PBEsol predicts that the band of the Si-H stretch of SiH bonded to two Ge and Si (one mode per cell) at the reacting site after the step SiH2* → SiH* + H* (bridging neighbouring atoms of two dimers in one row (Ge and Ge)) on slab of Si(001) with an otherwise unterminated 2×1 surface (in-plane cell area of 2.4 nm²) (remark: not checked against measurements; the product may have lower forms; rough, from few k-points) has a sum of the two in-plane components of the infrared intensity per cell of 280 km/mol.
PBEsol predicts that the band of the Zn-O stretch of O bonded to Hf and Zn (one mode per cell) at the reacting site after the step Zn-O-H* + Hf(NMe2)4 → Zn-O-Hf(NMe2)3* + HNMe2 (earlier: ZnMe2 binds at O-H and loses Me as CH4, then H2O replaces the grafted group's Me with OH, releasing CH4) on α-cristobalite SiO2(101) with a single-silanol density of 4.9 nm⁻² (in-plane cell area of 1.6 nm²) (remark: not checked against measurements; the product may have lower forms; rough, from few k-points) has a sum of the two in-plane components of the infrared intensity per cell of 100 km/mol.
r2SCAN+rVV10 gives the band of the Hf-N stretch of N bonded to two C and Hf (one mode per cell) at the reacting site before the step N-Hf(NH2)(NEtMe)2* + NH3 → N-Hf(NH2)2(NEtMe)* + HNEtMe (earlier: Hf(NEtMe)4 binds at N-H and loses NEtMe as HNEtMe, then NH3 replaces the grafted group's NEtMe with NH2, releasing HNEtMe) on β-Si3N4(0001) with 6.0 NH2 and 6.0 NH per nm² (1.5 nm² cell) (remark: not checked against measurements; less sure, as it couples to atoms that were held) an infrared intensity per cell for polarization perpendicular to the surface of 0.0 km/mol.